Computed values

Compound	Case	Theory	Bader partial charge q on one germanium atom lying 4.3 Å from the defect center [e]	Bader partial charge q on one oxygen atom lying 5.1 Å from the defect center [e]	Bader partial charge q on one germanium atom lying 5.2 Å from the defect center [e]	Bader partial charge q on one germanium atom lying 5.3 Å from the defect center [e]	Bader partial charge q on one germanium atom lying 5.4 Å from the defect center [e]
α-quartz germania	Si<sub>Ge</sub>-F<sub>O</sub> associate, q = +1	r2SCAN meta-GGA	2.54	-1.25	2.54	2.49	2.49